DFT results

A neutral Sn-on-Cu antisite (next to 2 Cu, 6 Pd and 4 Sn) in Pd2CuSn (Pmmm) (32-atom cell, from the pure elements) was studied in HSE (remark: doubtful: it includes the strain energy of another functional's geometry), where its formation energy equals 0.54 eV.
Within PET-OMAD-S (machine-learned potential), V_S (q = 0) in SSe3Y4 (Pm-3m, #221) (vs. pure elements, 32 atoms/cell) is found to have a formation energy of 4.30 eV.
Within r²SCAN+D3(BJ)-ATM, a neutral Ge-on-Nb antisite in NbGe2 (P6422) (27-atom cell, Ge-rich) is found to have a formation energy of 3.09 eV.
Within GGA-PBEsol, V_Ti (q = 0) (next to 3 N) in CGaNTi3 (P-3m1, #164) (vs. pure elements, 48 atoms/cell) is found to have a formation energy of 3.37 eV.
Within PET-OMat-S (machine-learned potential), Se_i (q = 0) in AsCuGeSe (R3m, #160) (vs. pure elements, 28 atoms/cell) is found to have a formation energy of 1.59 eV.
Sc_Cu (q = 0) in Cu4RhSc (F-43m, #216) (vs. pure elements, 24 atoms/cell) was studied in MS-B86bl (remark: doubtful: it includes the strain energy of another functional's geometry), where its formation energy equals 0.33 eV.
Within MACE-MPA-0 (machine-learned potential), Mg_In (q = 0) in GeInMg2Sr (I4mm, #107) (vs. pure elements, 25 atoms/cell) is found to have a formation energy of 0.62 eV.
A neutral Al vacancy (site 2 of 2) in Al2AsSb (Pmc21) (64-atom cell, from the pure elements) was studied in DFT-LDA (remark: doubtful: it includes the strain energy of another functional's geometry), where its formation energy equals 3.26 eV.
A neutral S vacancy (site 4 of 7) in Hf3ZrS7Se (P3m1) (36-atom cell, from the pure elements) was studied in GGA-PBEsol (remark: doubtful: it includes the strain energy of another functional's geometry), where its formation energy equals 3.76 eV.
Within r²SCAN, V_Ti (q = 0) (next to 4 Mo, 4 Pt and 6 Ti) in Mo2PtTi3 (P4/mmm, #123) (vs. pure elements, 24 atoms/cell) is found to have a formation energy of 3.49 eV.
A neutral Fe vacancy (site 2 of 3) in Fe14CoPt (Pm-3m) (32-atom cell, from the pure elements) was studied in GGA-PBEsol, where its formation energy equals 2.26 eV.
Within GGA-PBEsol, Vac_O (q = 0) (next to 1 V) in NbO10VW2 (P4mm, #99) (vs. pure elements, 28 atoms/cell) (remark: doubtful) is found to have a formation energy of 3.52 eV.